Simulation summary

formula	space group	case	functional	remark	result
orthorhombic ReMnCs2N4	No. 36	-	DFT-r2SCAN	-	theoretical minimum direct band gap 0.39 eV; theoretical SOC-corrected band gap 0.29 eV
orthorhombic SnSr4NaSe3S	No. 59	-	DFT-r2SCAN	-	B0 37 GPa
tetragonal Be2CdMgS4	No. 82	-	DFT-r2SCAN	-	formation energy per atom -1.18 eV/atom
orthorhombic Pm2SiO4Se	No. 57	-	DFT-r2SCAN	4f moments left out	magnetic moment per atom 0.00 μB/atom
trigonal Ti7Cr2In2N8	No. 164	neutral missing In atom, In-rich regime	DFT-r2SCAN	-	formation energy E_f 0.25 eV
cubic AlSc	No. 221	neutral missing Sc atom	DFT-r2SCAN	-	ΔM_tot per vacancy -2.32 Bohr magnetons
Sr2Pb2TeSe3	I4/mmm	(001) surface	r2SCAN+rVV10	may be polar	specific surface energy 0.44 J/m²
orthorhombic AuPr18Cs17S36	No. 38	-	HSEsol	-	formation energy per atom -1.98 eV/atom
orthorhombic Ga7Li3N8	No. 26	(110) slab	DFT-r2SCAN	-	specific surface energy 1.42 J/m²
ErRh3Ge2	Imma	(101) surface	DFT-r2SCAN	-	specific surface energy 1.53 J/m²
monoclinic SnHgCs2S4	No. 15	-	r2SCAN+rVV10	-	density 4.66 g/cm^3; formation energy ΔEcp relative to the most competing phases -11 meV/atom
orthorhombic La2Si3	No. 44	-	DFT-r2SCAN	-	shear modulus 33 GPa; modulus of elasticity 87 GPa
monoclinic Au2Pt8PdNb4	No. 8	-	DFT-r2SCAN	-	V/N 16.0 Å³/atom
NdThNi4	P6/mmm	(11-24) surface, no spin	DFT-PBEsol	-	E_vac − EF 3.45 eV
NiPd7	Fm-3m	(111) surface	RPBE	-	H adsorption energy (RPBE) -0.42 eV; OH adsorption energy using the revised PBE functional of Hammer, Hansen and Nørskov 0.48 eV; difference in adsorption energy (H minus OH) calculated with the RPBE functional -0.90 eV
rhombohedral PtRu2	No. 166	-	DFT-r2SCAN	-	V/N 14.1 Å³/atom